DFT results

Crystal & Space group & System & Functional & Result \\
\hline
C15 NbCo2 & Fd-3m & Ir substituting for Nb, 1 in 8 & r2SCAN & N(E) within ~0.4 eV of E_F 1.074 states/eV per atom; spin polarization near E_F -16.14 % \\
Ni₅Ge₃ & P6₃/mcm & neutral Ni-site vacancy (V_Ni) (8-fold site), cell size N_atoms = 32 & AM05 & N(E) within ~0.4 eV of E_F 0.434 states/eV per atom \\
ScRuGa₅ & P4/mmm & - & HSE06 & N(E) within ~0.4 eV of E_F 0.306 states/eV per atom \\
TiPd₂ & I4/mmm & substitutional Cd on the Ti site (Cd_Ti), 1 out of 9 & PBEsol & N(E) within ~0.4 eV of E_F 0.629 states/eV per atom \\